Calculated properties

With DFT (r2SCAN), we obtain for tetragonal Pt5TlSi (space group P4/mmm) a ρa(300 K) of 16 uOhm cm and a resistivity ρc at room temperature of 24 uOhm cm.
With DFT-PBEsol, we obtain for orthorhombic MnFe3B4 (space group Pmm2) a ρa(300 K) of 23 uOhm cm, a b-axis resistivity at room temperature of 38 uOhm cm and a resistivity ρc at room temperature of 73 uOhm cm.
Calculations on rhombohedral Sr3Pd7B2 (space group R-3m) with DFT (r2SCAN) yield a ρa(300 K) of 34 uOhm cm and a resistivity ρc at room temperature of 13 uOhm cm.
Calculations on tetragonal MnCoGa2 (space group P4/mmm) with DFT-PBEsol yield a ρa(300 K) of 10 uOhm cm and a resistivity ρc at room temperature of 7.7 uOhm cm.
Calculations on tetragonal LaMn2Ge2 (space group I4/mmm) with DFT-PBEsol yield a ρa(300 K) of 180 uOhm cm and a resistivity ρc at room temperature of 270 uOhm cm.
With DFT (r2SCAN), we obtain for orthorhombic LaRu2B2 (space group Fddd) a ρa(300 K) of 92 uOhm cm, a b-axis resistivity at room temperature of 48 uOhm cm and a resistivity ρc at room temperature of 47 uOhm cm.
With DFT (r2SCAN), we obtain for orthorhombic TbNiGe2 (space group Cmcm) a ρa(300 K) of 21 uOhm cm, a b-axis resistivity at room temperature of 42 uOhm cm and a resistivity ρc at room temperature of 22 uOhm cm.
With DFT (r2SCAN), we obtain for tetragonal Ag9ZnIn2 (space group P4/mmm) a ρa(300 K) of 6.4 uOhm cm and a resistivity ρc at room temperature of 8.3 uOhm cm.
With DFT-PBEsol, we obtain for MnCoSi (space group P-62m) a ρa(300 K) of 68 uOhm cm and a resistivity ρc at room temperature of 39 uOhm cm.
With DFT (r2SCAN), we obtain for Mn5Si3-type Zr5Si3 (space group P63/mcm) a ρa(300 K) of 52 uOhm cm and a resistivity ρc at room temperature of 26 uOhm cm.
With DFT (r2SCAN), we obtain for LaRh6Ge4 (space group P-6m2) a ρa(300 K) of 31 uOhm cm and a resistivity ρc at room temperature of 23 uOhm cm.
Calculations on orthorhombic Ni2Pd (space group Immm) with DFT-PBEsol yield a ρa(300 K) of 2.3 uOhm cm, a b-axis resistivity at room temperature of 2.4 uOhm cm and a resistivity ρc at room temperature of 2.3 uOhm cm.
Calculations on orthorhombic CaRhSn2 (space group Cmcm) with PBEsol + spin-orbit coupling yield a ρa(300 K) of 15 uOhm cm, a b-axis resistivity at room temperature of 27 uOhm cm and a resistivity ρc at room temperature of 23 uOhm cm.
Calculations on MnAu2 (space group I4/mmm) with DFT-PBEsol yield a ρa(300 K) of 3.9 uOhm cm and a resistivity ρc at room temperature of 4.0 uOhm cm.
With DFT (r2SCAN), we obtain for A7 P (space group R-3m) a ρa(300 K) of 38 uOhm cm and a resistivity ρc at room temperature of 43 uOhm cm.
When Bi (R-3m) is measured, the resistivity is 110 μΩ cm (in the basal plane, 300 K). When Bi (trigonal, R-3m) is measured, the resistivity is 127 μΩ cm (single crystal, along c, 273 K). Calculations on bismuth-IV with PBEsol + spin-orbit coupling yield a ρa(300 K) of 200 uOhm cm, a b-axis resistivity at room temperature of 160 uOhm cm and a resistivity ρc at room temperature of 140 uOhm cm.
Calculations on YCu2 (space group Imma) with DFT (r2SCAN) yield a ρa(300 K) of 22 uOhm cm, a b-axis resistivity at room temperature of 37 uOhm cm and a resistivity ρc at room temperature of 41 uOhm cm.
With DFT (r2SCAN), we obtain for tetragonal Rh2ZnIn (space group P4/mmm) a ρa(300 K) of 3.7 uOhm cm and a resistivity ρc at room temperature of 4.2 uOhm cm.
With DFT (r2SCAN), we obtain for tetragonal molybdenum phosphide (space group I41md) a ρa(300 K) of 30 uOhm cm and a resistivity ρc at room temperature of 24 uOhm cm.
With DFT (r2SCAN), we obtain for orthorhombic SrAg2Al5 (space group Immm) a ρa(300 K) of 9.5 uOhm cm, a b-axis resistivity at room temperature of 18 uOhm cm and a resistivity ρc at room temperature of 15 uOhm cm.
Calculations on tetragonal BaCuIn2Ge (space group I4mm) with DFT (r2SCAN) yield a ρa(300 K) of 16 uOhm cm and a resistivity ρc at room temperature of 63 uOhm cm.
Experimentally, EuC6 (P63/mmc) has a resistivity of 50 μΩ cm (stage-1 graphite intercalation compound, in the basal plane, 298 K). With DFT-PBEsol, we obtain for hexagonal EuC6 (space group P63/mmc) a ρa(300 K) of 26 uOhm cm and a resistivity ρc at room temperature of 240 uOhm cm.
With DFT (r2SCAN), we obtain for tetragonal BaPtSn3 (space group I4mm) a ρa(300 K) of 20 uOhm cm and a resistivity ρc at room temperature of 27 uOhm cm.
Calculations on hexagonal Li2IrSi3 (space group P63/mmc) with DFT (r2SCAN) yield a ρa(300 K) of 42 uOhm cm and a resistivity ρc at room temperature of 22 uOhm cm.